Compound & Theory & Remark & Adsorption energy referenced to the isolated gas-phase atom (negative if bound) [eV] \\
\hline
isolated Co adatom on Cu(100) whose top layer contains Ga at a fraction of 1/4 & RPBE & the same calculation in r2SCAN+rVV10 missed its lab check on metal adatoms; the added element's arrangement is assumed & -2.687 \\
a single Mn adatom on Ru(0001) under 1.5% of biaxial compression & RPBE & the same calculation in r2SCAN+rVV10 missed its lab check on metal adatoms & -3.017 \\